Calculated properties

Crystal  Space group  Functional  Result
Zn3SeTe2  P3m1  PBEsol  C13 31.95 GPa; C33 99.53 GPa; C44 21.84 GPa; ν (Hill average) 0.300; longitudinal acoustic velocity (polycrystalline average) 3.939 km/s; shear sound speed (polycrystalline) 2.106 km/s
HfWC  P3m1, #156  PBEsol  C13 143.8 GPa; C33 476.2 GPa; C44 105.0 GPa
Cd4HgS5  I-4m2, #119  PBE  C13 46.87 GPa; C33 65.42 GPa; C44 25.12 GPa; ν (Hill average) 0.355; longitudinal acoustic velocity (polycrystalline average) 3.851 km/s; shear sound speed (polycrystalline) 1.824 km/s
InAlO3  R3c, #161  PBEsol  C13 92.40 GPa; C33 251.0 GPa; C44 93.67 GPa
Sc2Au2SnGe  P-4m2, #115  PBEsol  C13 82.34 GPa; C33 149.1 GPa; C44 59.90 GPa; ν (Hill average) 0.303
Fe2PtNi9  P-3m1, #164  PBE  C13 115.1 GPa; C33 364.9 GPa; C44 78.48 GPa; max. atomic spin moment ms 2.932 μB
Zn3SSeTe  P3m1, #156  PBEsol  C13 37.54 GPa; C33 117.4 GPa; C44 24.16 GPa
WGeSi  I4mm, #107  optB88-vdW  C13 90.53 GPa; C33 384.6 GPa; C44 153.2 GPa
MgZnSi2O6  R3, #146  PBE  C13 71.22 GPa; C33 301.9 GPa; C44 57.93 GPa; ν (Hill average) 0.281
InGaSe2  P63mc, #186  PBE+D3(BJ)  C13 11.23 GPa; C33 38.95 GPa; C44 9.18 GPa; ν (Hill average) 0.261
TaSiC2  P3m1  PBE  C13 109.6 GPa; C33 379.2 GPa; C44 70.98 GPa; ν (Hill average) 0.281; longitudinal acoustic velocity (polycrystalline average) 6.536 km/s; shear sound speed (polycrystalline) 3.605 km/s
Sc2BiO4Br  P4/mmm, #123  PBEsol  C13 61.21 GPa; C33 166.0 GPa; C44 4.73 GPa; ν (Hill average) 0.395